Simulation summary

Crystal & Symmetry & Case & Theory & Remark & Result & measured \\
\hline
dibismuth tritelluride (Bi$_{2}$Te$_{3}$) & #164 & biaxial ε$_{∥}$ = -2%, (0001) plane & PBEsol+D3(BJ) & - & hole effective mass (harmonic mean over directions) 0.465 m0 & unstrained Bi2Te3 (R-3m): hole mass = 0.21 m_e (300 K) \\
C$_{4}$O$_{2}$Te$_{4}$ & #14 & - & SCAN & - & hole effective mass (harmonic mean over directions) 1.317 m0 & - \\
PbSbF$_{5}$ & #9 & - & vdW-DF-C09 & - & hole effective mass (harmonic mean over directions) 4.081 m0 & - \\
GeCO$_{4}$ & #82 & - & r²SCAN & doubtful & hole effective mass (harmonic mean over directions) 4.120 m0 & - \\
C$_{4}$H$_{5}$F$_{2}$NO$_{2}$ & #14 & external pressure of 3 GPa & r²SCAN & doubtful & hole effective mass (harmonic mean over directions) 7.179 m0 & - \\
CdNi2Br6 & P-31m & - & LDA & doubtful & hole effective mass (harmonic mean over directions) 0.866 m0 & - \\
AlGa$_{4}$BN$_{6}$ & #146 & - & HLE17 & - & hole effective mass (harmonic mean over directions) 0.780 m0 & - \\
YCsS$_{2}$ & #166 & - & AK13 & - & hole effective mass (harmonic mean over directions) 1.036 m0 & - \\
Zn$_{3}$Hg$_{2}$MgTe$_{6}$ & #25 & external pressure of 1 GPa & HLE17 & - & hole effective mass (harmonic mean over directions) 0.290 m0 & - \\
Al$_{3}$GaIn$_{3}$As$_{7}$ & #160 & - & r²SCAN & - & hole effective mass (harmonic mean over directions) 0.170 m0 & - \\
silicon(IV) sulfide (SiS$_{2}$) & #182 & - & r²SCAN & - & hole effective mass (harmonic mean over directions) 0.829 m0 & - \\
AuCuBa$_{4}$Sb$_{2}$ & #123 & constrained to the Ba$_{4}$CuAuAs$_{2}$ lattice & LDA & doubtful: the gap is so narrow that the bands may be inverted & hole effective mass (harmonic mean over directions) 0.114 m0 & - \\
Cd$_{3}$PbTe$_{4}$ & #160 & constrained to the PbZn$_{3}$Te$_{4}$ lattice & SCAN+rVV10 & - & hole effective mass (harmonic mean over directions) 0.412 m0 & - \\
Zr$_{3}$HfSe$_{12}$ & #8 & under uniaxial strain of -1.5% in the [010] direction & r²SCAN & - & hole effective mass (harmonic mean over directions) 0.504 m0 & - \\
SbInF$_{6}$ & #148 & - & GAM & doubtful: it relaxed to a cell whose proportions differ from the given one's by over 8% & hole effective mass (harmonic mean over directions) 1.674 m0; G$_{VRH}$ 15.30 GPa; Hill Young's modulus E$_{H}$ 33.01 GPa; c$_{11}$ 30.23 GPa; c$_{12}$ -8.45 GPa & - \\
Al$_{2}$IBr & #12 & constrained to the Ga$_{2}$IBr lattice & rev-vdW-DF2 & doubtful: the gap is so narrow that the bands may be inverted & hole effective mass (harmonic mean over directions) 0.298 m0 & - \\